Simulation summary

PBE0 run on FeN24Si17 (Pm, monoclinic) finished: theoretical density = 3.28 g/cm³, E_hull (compound itself excluded from the hull) = 64 meV per atom
r2SCAN+U run on GaO2V (C2/m, monoclinic) finished: theoretical density = 5.51 g/cm³, E_hull (compound itself excluded from the hull) = 179 meV per atom, Fermi-level density of states = 0.06 per eV per atom
r2SCAN+rVV10 run on Ruddlesden-Popper Sr2TiO4 (I4/mmm) finished: theoretical density = 5.06 g/cm³, E_hull (compound itself excluded from the hull) = -10 meV per atom, atomisation energy per atom = 6.29 eV per atom [observed: density 4.7 g/cm³]
DFT (r2SCAN) run on As2CaRu2 (I4/mmm, tetragonal) finished: theoretical density = 7.19 g/cm³, E_hull (compound itself excluded from the hull) = -85 meV per atom, atomisation energy per atom = 4.82 eV per atom, Fermi-level density of states = 0.27 per eV per atom